First-principles data

Crystal  Space group  Theory  Result
Ni2AsP  P2_1/c, monoclinic  r²SCAN  CIELAB lightness 78; a* coordinate in CIELAB color space 1; b* coordinate in CIELAB colour space 2; CIELAB chroma 2
SrZnSb  C2/m, monoclinic  r2SCAN+rVV10  b-axis hole effective mass 0.31 mₑ; effective mass of holes in a direction inclined at 23° to [10−1] 0.38 mₑ; effective mass of holes in a direction inclined at 4° to [101] 1.3 mₑ
TaNbS4  P-6m2  r2SCAN+rVV10  N_5d(EF) of Ta in states/(eV·Ta atom) 0.92; N_4d(EF) of Nb in states/(eV·Nb atom) 0.97; N_3p(EF) of S in states/(eV·S atom) 0.13
PTeO5  Pnma, orthorhombic  r²SCAN  mean Bader basin volume V_Bader of P 2.8 Å³; mean Bader basin volume V_Bader of Te 10.8 Å³; mean Bader basin volume V_Bader of O 15.5 Å³